Calculated properties

Q: What does RPBE//rev-vdW-DF2 give for the reaction Zn(Me-amd)(C2H5)* → Zn(C2H5)* + Me-amd* on Ru(0001) (Me-amd: N,N'-dimethylacetamidinate) (remark: no saddle, as the path falls straight to the products; a reactant or product has no intact minimum)?
A: The maximum energy along the proposed reaction path, relative to the gas-phase reactant is -0.98 eV.

Q: What does rev-vdW-DF2 give for the reaction Si2H6* → SiH3SiH2* + H* on Mo(110) precovered with 8.9 Cl per nm² (1.12 nm² cell) (remark: this method missed its lab check on clean surfaces' barriers; the layer rearranges into a higher form than its reference, and a lower one may exist; the barrier may be far too high, as the top wasn't joined to the reactant; getting through the layer probably has a higher barrier; no saddle, as the path falls straight to the products)?
A: The maximum energy along the proposed reaction path, relative to the gas-phase reactant is 0.27 eV.

Q: What does optB88-vdW//rev-vdW-DF2 give for the reaction RhCp(CO)2* → Rh(CO)2* + (Cp)* on Rh(211) (remark: the same calculation in rev-vdW-DF2 missed its lab check; it probably has a faster way to split; no saddle was found on the path)?
A: The maximum energy along the proposed reaction path, relative to the gas-phase reactant is -4.41 eV.